AM05 predicts that Nb1 Sn2 (I4/mmm) (remark: doubtful: it includes the strain energy of another functional's geometry) has a formation energy of -0.13 eV per atom.
HSE06 predicts that Nb1 Zn4 (R-3m) has a formation energy of 0.07 eV per atom.
AM05 predicts that Co1 Ga1 Mn1 Ti1 (F-43m) (remark: doubtful: it includes the strain energy of another functional's geometry) has a formation energy of -0.39 eV per atom.
LDA gives Al1 Rh1 Zr1 (P-62m) (remark: doubtful: it includes the strain energy of another functional's geometry) a formation energy of -0.88 eV per atom.
HSE06 predicts that NaSbTe2 (P1) (P1 order with 58% unlike pairs) has a formation energy of -0.49 eV per atom.
HSE06+D3(BJ) gives Pt2 S1 Se5 Ti1 (P3m1) (remark: doubtful: it includes the strain energy of another functional's geometry) a formation energy of -0.71 eV per atom.
RPA@r2SCAN predicts that Co1 P1 S1 (Pca2_1) has a formation energy of -0.63 eV per atom.
LDA predicts that Hg1 Li2 S2 Se2 Sn1 (Fmm2) has a formation energy of -0.75 eV per atom.
r²SCAN predicts that LiHg2AlSe4 (I-4) has a formation energy of -0.75 eV per atom.
LDA gives Al1 Ba1 In1 Po4 (P4_222) (remark: doubtful: it includes the strain energy of another functional's geometry) a formation energy of -0.58 eV per atom.
PET-OMAD-S (machine-learned potential) gives Ge1 Li2 Se4 Zn1 (Pmn2_1) a formation energy of -0.75 eV per atom.
RPA@PBEsol predicts that Ag1 Mn1 Sc2 (P4/mmm) (remark: doubtful: it includes the strain energy of another functional's geometry) has a formation energy of -0.11 eV per atom.
MS0 predicts that Ga2 Mg1 Rh2 Y1 (P-3m1) has a formation energy of -0.81 eV per atom.
HSE06 gives Rb2 Sb1 Sc1 Te4 (P2/m) a formation energy of -1.01 eV per atom.
RPA@r2SCAN predicts that Ag1 Ni1 Rh1 W1 (P4mm) (remark: doubtful: it includes the strain energy of another functional's geometry) has a formation energy of 0.30 eV per atom.
LDA gives O9 Sc1 Ta3 (Pnma) (remark: doubtful: it includes the strain energy of another functional's geometry) a formation energy of -3.35 eV per atom.